Calculations on interstitial Zn (Znᵢ) in clinopyroxene ZnSiO₃ in C2/c (at the chemical potential limit most favorable to the defect) with r²SCAN with HSE06 band edges (remark: further charges may be stable) yield a formation energy with Fermi level at valence band top (charge +1) of -0.30 eV.

Calculations on interstitial N (Nᵢ) in wurtsalt ZrZnN₂ (in equilibrium with the competing phases the host would decompose into) with r²SCAN with HSE06 band edges yield a formation energy with Fermi level at valence band top (charge +3) of 0.89 eV and a formation energy with Fermi level at valence band top (charge +2) of 1.70 eV.

With r²SCAN with HSE06 band edges, we obtain for the F vacancy (VF) in rhombohedral DyOF in R3̄m (at the chemical potential limit most favorable to the defect) (remark: further charges may be stable) a formation energy with Fermi level at valence band top (charge 0) of 0.61 eV.

Calculations on Co on Al's site in Al2O3 in Pna21 (site 4a at 0.18 0.66 0.01, in the growth that favours it most) with r²SCAN with HSE06 band edges yield a formation energy with Fermi level at valence band top (charge +1) of -1.22 eV and a formation energy with Fermi level at valence band top (charge 0) of 0.27 eV.

Calculations on Mg-site Fe (FeMg) in orthorhombic MgTe₂O₅ in Pbcn (at the chemical potential limit most favorable to the defect) with r²SCAN with HSE06 band edges (remark: further charges may be stable) yield a formation energy with Fermi level at valence band top (charge +1) of -1.03 eV and a formation energy with Fermi level at valence band top (charge 0) of 0.64 eV.

With r²SCAN with HSE06 band edges, we obtain for C-site N (NC) in hexagonal AlScCO in P6₃mc (at the chemical potential limit most favorable to the defect) (remark: further charges may be stable) a formation energy with Fermi level at valence band top (charge +1) of -0.97 eV.

With r²SCAN with HSE06 band edges, we obtain for N on O's site in Mg2OSe in Pmmn (in the growth that favours it most) a formation energy with Fermi level at valence band top (charge 0) of 1.18 eV and a formation energy with Fermi level at valence band top (charge -1) of 2.25 eV.

With r²SCAN+rVV10 with HSE06 band edges, we obtain for W-site Ta (TaW) in tetragonal WOF₄ in I4 (at the chemical potential limit most favorable to the defect) (remark: further charges may be stable) a formation energy with Fermi level at valence band top (charge 0) of 2.52 eV and a formation energy with Fermi level at valence band top (charge -1) of 5.12 eV.